Computed values

We ran LAK on r²SCAN geometries on an O atom (neighbours Ga at 1.84 Å (which has 4 O), Ga at 1.89 Å (4 O), Ga at 1.96 Å (4 O); 1.68 Å from the defect) at an O vacancy holding two H (charge 0; as two H on metals; the missing O was bonded to 3 Ga; nearest metals Ga at 1.7 Å, Ga at 1.9 Å, Ga at 2.0 Å, Ga at 3.2 Å and Zn at 3.2 Å) in amorphous gallium-zinc oxide (5:1 Ga:Zn) (remark: such values missed their lab check; a learned potential made the glass; includes a lasting rearrangement of the glass) and found that its ¹⁷O NMR quadrupolar coupling parameter C_Q is 6.76 MHz and its electric-field-gradient (EFG) asymmetry η is 0.39. We ran HSE06 on r²SCAN geometries on an O atom (bonded to 2 In, 1 Ga and 1 Zn; 3.78 Å from the defect) at an O vacancy (charge 0; the missing O was bonded to 3 In; nearest metals In at 1.5 Å, In at 2.3 Å, In at 2.8 Å, In at 3.8 Å and In at 3.9 Å) in amorphous In-Ga-Zn oxide (In:Ga:Zn = 4:1:1) (remark: such values missed their lab check; a learned potential made the glass; includes a lasting rearrangement of the glass) and found that its ¹⁷O NMR quadrupolar coupling parameter C_Q is -3.14 MHz. We ran r²SCAN on an O atom (bonded to 2 In, 1 Ga and 1 Zn; 2.82 Å from the defect) at an O vacancy (charge 0; the missing O was bonded to 2 In and 1 Zn; nearest metals In at 1.7 Å, In at 2.2 Å, Zn at 2.4 Å, In at 3.0 Å and In at 3.1 Å) in In-Ga-Zn oxide (amorphous, 2:1:3 metal atomic ratio) (remark: such values missed their lab check; a learned potential made the glass; the sign means little, as η is near 1) and found that its ¹⁷O NMR quadrupolar coupling parameter C_Q is 2.85 MHz and its electric-field-gradient (EFG) asymmetry η is 0.93. We ran r²SCAN on an O atom (bonded to 1 In and 2 Ga; 3.90 Å from the defect) at interstitial H (charge +1; as a hydroxyl; nearest metals In at 2.6 Å, In at 2.8 Å, In at 2.8 Å, Ga at 3.3 Å and In at 3.6 Å) in amorphous indium-gallium oxide (2:1 In:Ga) (remark: such values missed their lab check; a learned potential made the glass) and found that its ¹⁷O NMR quadrupolar coupling parameter C_Q is 2.38 MHz and its electric-field-gradient (EFG) asymmetry η is 0.25. We ran LAK on r²SCAN geometries on an O atom (bonded to 2 In and 1 Zn; 3.67 Å from the defect) at an O vacancy with one H 4.0 Å away (charge -1; as H on metal; the missing O was bonded to 1 In, 1 Ga and 1 Zn; the metals nearest to the vacant site are Ga at 1.4 Å, In at 1.7 Å, Zn at 2.2 Å, Zn at 3.3 Å and In at 3.5 Å) in InGaZnO4 (amorphous) (remark: such values missed their lab check; a learned potential made the glass; metals trap two of the electrons, and in HSE06 such forms are almost never as stable as charge +1) and found that its ¹⁷O NMR quadrupolar coupling parameter C_Q is 4.25 MHz. When an O atom (of a hydroxyl; neighbours In at 2.19 Å (which has 6 O), In at 2.39 Å (6 O), In at 2.42 Å (6 O); H at 0.972 Å; 0.97 Å from the defect) at interstitial H (charge -1; as a hydroxyl; nearest metals In at 2.5 Å, In at 2.6 Å, In at 2.7 Å, In at 2.7 Å and In at 3.0 Å) in In-Ga-Zn oxide (amorphous, 10:1:1 metal atomic ratio) is calculated with r²SCAN (remark: such values missed their lab check; a learned potential made the glass; it may ionize in a larger cell; metals trap two of the electrons, and in HSE06 such forms are almost never as stable as charge +1; includes a lasting rearrangement of the glass; the sign means little, as η is near 1), the ¹⁷O NMR quadrupolar coupling parameter C_Q is -6.03 MHz and the electric-field-gradient (EFG) asymmetry η is 0.92. We ran LAK on r²SCAN geometries on an O atom (bonded to 3 In and 1 Zn; 2.97 Å from the defect) at two interstitial H from a split H2 (charge 0; as one H on metal and a hydroxyl; the metals nearest to either H are Zn at 1.8 Å, In at 2.0 Å, Zn at 2.5 Å, In at 2.6 Å and In at 2.6 Å) in amorphous In-Zn oxide (In:Zn = 2:1) (remark: such values missed their lab check; a learned potential made the glass) and found that its ¹⁷O NMR quadrupolar coupling parameter C_Q is -2.14 MHz. When an O atom (bonded to 3 Ga at 1.86 to 1.96 Å) in In-Ga-Zn oxide (amorphous, 1:4:1 metal atomic ratio) (sample 3, generated by quenching, no defect introduced) is calculated with r²SCAN with semicore states (remark: such values missed their lab check; a learned potential made the glass), the ¹⁷O NMR quadrupolar coupling parameter C_Q is 4.50 MHz. When an O atom (bonded to 1 In, 1 Ga and 2 Zn; 3.88 Å from the defect) at interstitial H (charge -1; as a hydroxyl; nearest metals Zn at 2.3 Å, Zn at 2.4 Å, Ga at 2.6 Å, In at 2.6 Å and In at 3.0 Å) in In-Ga-Zn oxide (amorphous, 1:3:2 metal atomic ratio) is calculated with r²SCAN (remark: such values missed their lab check; a learned potential made the glass; metals trap two of the electrons, and in HSE06 such forms are almost never as stable as charge +1), the ¹⁷O NMR quadrupolar coupling parameter C_Q is 2.29 MHz and the electric-field-gradient (EFG) asymmetry η is 0.62. We ran LAK on r²SCAN geometries on an O atom (bonded to 2 In and 2 Ga; 2.23 Å from the defect) at an O vacancy holding one H (charge -1; as H on metal; the missing O was bonded to 1 In and 3 Ga; nearest metals Ga at 1.4 Å, Ga at 2.0 Å, Ga at 2.3 Å, In at 3.1 Å and Ga at 3.3 Å) in amorphous indium-gallium oxide (1:2 In:Ga) (remark: such values missed their lab check; a learned potential made the glass; metals trap two of the electrons, and in HSE06 such forms are almost never as stable as charge +1) and found that its ¹⁷O NMR quadrupolar coupling parameter C_Q is 2.99 MHz. We ran r²SCAN on an O atom (of a hydroxyl; neighbours Zn at 2.02 Å (which has 4 O), Zn at 2.08 Å (4 O), In at 2.46 Å (5 O); H at 0.989 Å; 0.99 Å from the defect) at interstitial H (charge +1; as a hydroxyl; nearest metals Zn at 2.2 Å, Zn at 2.4 Å, Ga at 2.4 Å, In at 2.7 Å and Zn at 2.8 Å) in In-Ga-Zn oxide (amorphous, 1:3:6 metal atomic ratio) (remark: such values missed their lab check; a learned potential made the glass) and found that its ¹⁷O NMR quadrupolar coupling parameter C_Q is -3.83 MHz and its electric-field-gradient (EFG) asymmetry η is 0.58. When an O atom (bonded to 3 In and 1 Zn; 3.71 Å from the defect) at interstitial H (charge +1; as a hydroxyl; nearest metals Ga at 2.4 Å, In at 2.6 Å, In at 2.7 Å, Zn at 2.8 Å and In at 3.0 Å) in amorphous In-Ga-Zn oxide (In:Ga:Zn = 3:1:1) is calculated with HSE06 on r²SCAN geometries (remark: such values missed their lab check; a learned potential made the glass), the ¹⁷O NMR quadrupolar coupling parameter C_Q is 2.93 MHz. When an O atom (neighbours Zn at 1.87 Å (which has 3 O), Zn at 1.93 Å (4 O), Zn at 1.98 Å (4 O), Zn at 2.29 Å (4 O); 2.61 Å from the defect) at interstitial H (charge -1; as H on metal; nearest metals Zn at 1.7 Å, Zn at 1.7 Å, Ga at 2.9 Å, Zn at 3.2 Å and Zn at 3.2 Å) in amorphous Ga-Zn oxide (Ga:Zn = 1:5) is calculated with LAK on r²SCAN geometries (remark: such values missed their lab check; a learned potential made the glass; usually not the lowest form at this charge; the sign means little, as η is near 1), the ¹⁷O NMR quadrupolar coupling parameter C_Q is 3.56 MHz and the electric-field-gradient (EFG) asymmetry η is 0.94. When an O atom (bonded to 2 In and 2 Zn; 3.44 Å from the defect) at an O vacancy holding one H (charge +1; as H on metal; the missing O was bonded to 2 In and 1 Zn; nearest metals Zn at 1.9 Å, In at 2.2 Å, In at 2.5 Å, Zn at 3.2 Å and In at 3.2 Å) in amorphous In-Zn oxide (In:Zn = 5:1) is calculated with HSE06 on r²SCAN geometries (remark: such values missed their lab check; a learned potential made the glass), the ¹⁷O NMR quadrupolar coupling parameter C_Q is 3.48 MHz. When an O atom (bonded to 4 In; 3.67 Å from the defect) at interstitial H (charge -1; as H on metal; nearest metals Zn at 1.8 Å, In at 2.0 Å, In at 2.1 Å, Zn at 2.9 Å and Zn at 2.9 Å) in amorphous In-Zn oxide (In:Zn = 1:2) is calculated with LAK on r²SCAN geometries (remark: such values missed their lab check; a learned potential made the glass; usually not the lowest form at this charge; includes a lasting rearrangement of the glass; the sign means little, as η is near 1), the ¹⁷O NMR quadrupolar coupling parameter C_Q is 1.09 MHz. When an O atom (bonded to 1 Ga and 3 Zn at 1.88 to 2.42 Å) in amorphous gallium-zinc oxide (1:2 Ga:Zn) (sample 7, generated by quenching, no defect introduced) is calculated with LAK on r²SCAN geometries (remark: such values missed their lab check; a learned potential made the glass; the sign means little, as η is near 1), the ¹⁷O NMR quadrupolar coupling parameter C_Q is 3.57 MHz. We ran HSE06 on r²SCAN geometries on an O atom (bonded to 3 In and 1 Ga; 3.16 Å from the defect) at interstitial H (charge +1; as a hydroxyl; nearest metals Ga at 2.5 Å, In at 2.5 Å, Ga at 2.7 Å, In at 2.7 Å and Ga at 3.0 Å) in amorphous indium-gallium oxide (3:1 In:Ga) (remark: such values missed their lab check; a learned potential made the glass; includes a lasting rearrangement of the glass) and found that its ¹⁷O NMR quadrupolar coupling parameter C_Q is -1.86 MHz. When an O atom (bonded to 1 In and 3 Zn; to 2 In and 2 Zn without the defect; 2.31 Å from the defect) at an O vacancy holding two H (charge +2; as one H on metal and a hydroxyl; the missing O was bonded to 4 Zn; nearest metals Zn at 1.9 Å, Zn at 1.9 Å, Zn at 2.0 Å, Zn at 2.0 Å and Ga at 3.6 Å) in In-Ga-Zn oxide (amorphous, 5:1:6 metal atomic ratio) is calculated with HSE06 on r²SCAN geometries (remark: such values missed their lab check; a learned potential made the glass), the ¹⁷O NMR quadrupolar coupling parameter C_Q is -2.17 MHz. When an O atom (bonded to 1 Ga and 2 Zn; 3.07 Å from the defect) at an O vacancy holding one H (charge -1; as H on metal; the missing O was bonded to 1 Ga and 2 Zn; nearest metals Ga at 1.7 Å, Zn at 2.0 Å, Zn at 2.3 Å, Zn at 2.8 Å and Ga at 3.6 Å) in amorphous Ga-Zn oxide (Ga:Zn = 1:1) is calculated with LAK on r²SCAN geometries (remark: such values missed their lab check; a learned potential made the glass; it may ionize in a larger cell; metals trap two of the electrons), the ¹⁷O NMR quadrupolar coupling parameter C_Q is 3.38 MHz. When an O atom (bonded to 2 In and 1 Ga at 1.88 to 2.14 Å) in In-Ga-Zn oxide (amorphous, 2:3:1 metal atomic ratio) (sample 4, generated by quenching, no defect introduced) is calculated with r²SCAN with semicore states (remark: such values missed their lab check; a learned potential made the glass), the ¹⁷O NMR quadrupolar coupling parameter C_Q is 6.25 MHz. We ran HSE06 on r²SCAN geometries on an O atom (bonded to 1 Ga and 2 Zn; 2.99 Å from the defect) at interstitial H (charge +1; as a hydroxyl; nearest metals Ga at 2.3 Å, Zn at 2.4 Å, Ga at 2.5 Å, Ga at 2.5 Å and Zn at 2.6 Å) in amorphous gallium-zinc oxide (2:1 Ga:Zn) (remark: such values missed their lab check; a learned potential made the glass) and found that its ¹⁷O NMR quadrupolar coupling parameter C_Q is 3.03 MHz. When an O atom (bonded to 4 Zn; 3.73 Å from the defect) at interstitial H (charge -1; as a hydroxyl; nearest metals Zn at 2.5 Å, Zn at 2.5 Å, Zn at 2.5 Å, Zn at 2.6 Å and Zn at 3.1 Å) in amorphous indium-zinc oxide (1:5 In:Zn) is calculated with r²SCAN (remark: such values missed their lab check; a learned potential made the glass; it may ionize in a larger cell; metals trap two of the electrons, and in HSE06 such forms are almost never as stable as charge +1), the ¹⁷O NMR quadrupolar coupling parameter C_Q is 3.06 MHz and the electric-field-gradient (EFG) asymmetry η is 0.23. When an O atom (bonded to 1 In and 2 Ga; 2.52 Å from the defect) at an O vacancy (charge +2; the missing O was bonded to 1 In and 2 Ga; nearest metals Ga at 2.2 Å, Ga at 2.3 Å, In at 2.5 Å, Ga at 2.8 Å and Ga at 3.6 Å) in amorphous indium-gallium oxide (1:1 In:Ga) is calculated with LAK on r²SCAN geometries (remark: such values missed their lab check; a learned potential made the glass), the ¹⁷O NMR quadrupolar coupling parameter C_Q is 6.24 MHz. When an O atom (bonded to 1 Ga and 2 Zn at 1.85 to 1.91 Å) in In-Ga-Zn oxide (amorphous, 1:1:4 metal atomic ratio) (sample 6, generated by quenching, no defect introduced) is calculated with LAK on r²SCAN geometries (remark: such values missed their lab check; a learned potential made the glass), the ¹⁷O NMR quadrupolar coupling parameter C_Q is 4.38 MHz. We ran HSE06 on r²SCAN geometries on an O atom (bonded to 2 Ga and 1 Zn; 3.45 Å from the defect) at interstitial H (charge -1; as a hydroxyl; nearest metals Ga at 2.3 Å, Zn at 2.4 Å, In at 3.0 Å, Ga at 3.1 Å and In at 3.1 Å) in In-Ga-Zn oxide (amorphous, 1:1:2 metal atomic ratio) (remark: such values missed their lab check; a learned potential made the glass; it may ionize in a larger cell; metals trap two of the electrons, and in HSE06 such forms are almost never as stable as charge +1) and found that its ¹⁷O NMR quadrupolar coupling parameter C_Q is 5.67 MHz. When an O atom (bonded to 2 Ga and 1 Zn at 1.84 to 1.98 Å) in amorphous In-Ga-Zn oxide (In:Ga:Zn = 1:2:1) (defect-free, quenched sample 7) is calculated with r²SCAN with semicore states (remark: such values missed their lab check; a learned potential made the glass), the ¹⁷O NMR quadrupolar coupling parameter C_Q is 3.81 MHz. When an O atom (bonded to 1 In and 2 Ga at 1.81 to 2.38 Å) in amorphous indium-gallium oxide (1:5 In:Ga) (sample 3, generated by quenching, no defect introduced) is calculated with LAK on r²SCAN geometries (remark: such values missed their lab check; a learned potential made the glass), the ¹⁷O NMR quadrupolar coupling parameter C_Q is 4.88 MHz. We ran r²SCAN on an O atom (bonded to 3 In; 2.69 Å from the defect) at an O vacancy holding one H (charge -1; as H on metal; the missing O was bonded to 1 In, 1 Ga and 2 Zn; nearest metals Zn at 1.6 Å, Ga at 1.7 Å, Zn at 2.0 Å, In at 2.6 Å and Zn at 3.2 Å) in In-Ga-Zn oxide (amorphous, 4:2:3 metal atomic ratio) (remark: such values missed their lab check; a learned potential made the glass; it may ionize in a larger cell; metals trap two of the electrons, and in HSE06 such forms are almost never as stable as charge +1) and found that its ¹⁷O NMR quadrupolar coupling parameter C_Q is 5.80 MHz and its electric-field-gradient (EFG) asymmetry η is 0.27. When an O atom (bonded to 1 In, 1 Ga and 1 Zn; 2.91 Å from the defect) at interstitial H (charge -1; as H on metal; nearest metals Ga at 1.7 Å, In at 1.8 Å, Zn at 3.0 Å, In at 3.0 Å and Zn at 3.1 Å) in In-Ga-Zn oxide (amorphous, 2:1:2 metal atomic ratio) is calculated with LAK on r²SCAN geometries (remark: such values missed their lab check; a learned potential made the glass; usually not the lowest form at this charge; includes a lasting rearrangement of the glass), the ¹⁷O NMR quadrupolar coupling parameter C_Q is 5.11 MHz. When an O atom (bonded to 3 In and 1 Zn; 2.88 Å from the defect) at interstitial H (charge -1; as H on metal; nearest metals Zn at 1.7 Å, In at 1.9 Å, In at 2.2 Å, In at 2.8 Å and In at 3.2 Å) in In-Ga-Zn oxide (amorphous, 3:1:2 metal atomic ratio) is calculated with r²SCAN (remark: such values missed their lab check; a learned potential made the glass; usually not the lowest form at this charge), the ¹⁷O NMR quadrupolar coupling parameter C_Q is -3.74 MHz and the electric-field-gradient (EFG) asymmetry η is 0.79. When an O atom (of a hydroxyl; neighbours Ga at 1.96 Å (which has 4 O), In at 2.17 Å (6 O); H at 0.973 Å; 0.97 Å from the defect) at interstitial H (charge -1; as a hydroxyl; nearest metals Ga at 2.5 Å, In at 2.6 Å, Zn at 2.6 Å, Zn at 3.0 Å and In at 3.1 Å) in In-Ga-Zn oxide (amorphous, 3:2:1 metal atomic ratio) is calculated with LAK on r²SCAN geometries (remark: such values missed their lab check; a learned potential made the glass; it may ionize in a larger cell; metals trap two of the electrons, and in HSE06 such forms are almost never as stable as charge +1; includes a lasting rearrangement of the glass), the ¹⁷O NMR quadrupolar coupling parameter C_Q is -6.53 MHz and the electric-field-gradient (EFG) asymmetry η is 0.58. When an O atom (neighbours Zn at 2.01 Å (which has 4 O), Zn at 2.04 Å (3 O), Zn at 2.05 Å (4 O), Zn at 2.10 Å (4 O), Zn at 2.44 Å (5 O); 3.21 Å from the defect) at an O vacancy with one H 2.2 Å away (charge -1; as H on metal; the missing O was bonded to 1 In and 3 Zn; the metals nearest to the vacant site are Zn at 1.6 Å, In at 1.9 Å, Zn at 2.1 Å, Zn at 2.2 Å and Zn at 3.2 Å) in amorphous indium-zinc oxide (1:3 In:Zn) is calculated with HSE06 on r²SCAN geometries (remark: such values missed their lab check; a learned potential made the glass; the structure isn't a minimum in HSE06; it may ionize in a larger cell; metals trap two of the electrons, and in HSE06 such forms are almost never as stable as charge +1), the ¹⁷O NMR quadrupolar coupling parameter C_Q is -4.13 MHz and the electric-field-gradient (EFG) asymmetry η is 0.79.